First-principles data

SOGGA run on CuIrGeS4 (Imma) finished: electron effective mass = 0.39 m_e
DFT (LDA) run on Mo2NiGa (F-43m) finished: volume = 14 Å³/atom
DFT-PBEsol run on MgCuP (P4/nmm) finished: formation energy = -0.5 eV/atom
DFT-r2SCAN run on Co2NiCu3Sn6 (R-3) finished: density of states within about 0.4 eV of the Fermi level = 0.529 states/eV per atom
DFT-PBEsol run on Be3ZnSe4 (Amm2) finished: volume = 18 Å³/atom
DFT-r2SCAN run on Sc4AsSe3 (Cmmm) finished: volume = 20 Å³/atom
DD-RSH-CAM run on CsZnSbCl6 (P312) finished: calculated band gap = 5.7 eV
SCAN run on HgCuSe2 (P3m1) (remark: doubtful: it includes the strain energy of another functional's geometry) finished: formation energy = -0.1 eV/atom
DFT-r2SCAN run on InGa5As6 (P31m), +1.5% uniaxial strain parallel to [11-20] (remark: without LO-TO splitting) finished: highest zone-center phonon = 266 cm-1
DFT-r2SCAN run on stannite Ag2CdSnSe4, (110) biaxial strain, ε∥ = +4.5%, ε⊥ = 0 finished: lowest optical phonon at the zone centre (negative if imaginary) = 35.11 cm⁻¹
PET-OMat-S+D3(BJ) (machine-learned potential) run on Sr5MgN2Sb2 (I4/mmm) finished: bulk modulus = 52 GPa
DFT-HSE06 run on Co2PtPdSi2 (P4mm) finished: bulk modulus = 228 GPa
HISS+SOC run on LaRu2SiAs (I4mm) finished: volume = 18 Å³/atom
DFT-PBEsol run on InGa6P7 (R3m) finished: hole mass (harmonic mean over directions) = 0.297 m_e, shear modulus (Hill average) = 48.57 GPa, Young's modulus (Hill average) = 121.5 GPa, elastic constant C11 = 153.2 GPa, elastic constant C12 = 48.22 GPa
SCAN run on HfScTa2Ga2 (Imma) (remark: doubtful: it includes the strain energy of another functional's geometry) finished: energy of mixing from ScTaGa and HfTaGa in the P4/nmm structure = 19.72 meV/atom
r2SCAN+SOC run on K3InBr4 (I4/mmm) finished: hole mass (harmonic mean over directions) = 0.427 m_e